Task: estimate the hybrid DFT (HSE06) result for KTlNbCl6 in P-31c.
Answer: maximum absolute local magnetic moment on Nb (atomic-sphere integration) 0.64 μ_B

Task: estimate the hybrid DFT (HSE06) result for PbRaF$_6$ in R$\bar{3}$.
Answer: calculated smallest valence-to-conduction band separation at the same k-point 5.53 eV, calculated energy gap including spin-orbit interaction 5.31 eV and calculated spin-orbit-corrected direct band-gap energy 5.43 eV

Q: What does r2SCAN+rVV10 give for AlLiI$_4$ in I$\bar{4}$?
A: The elastic constant C$_{16}$ is -0.7 GPa.

Task: estimate the r2SCAN+SOC result for C$_{19}$H$_{19}$NS in P2$_1$.
Answer: VB spin splitting 0.00 meV and conduction band spin-splitting energy 0.00 meV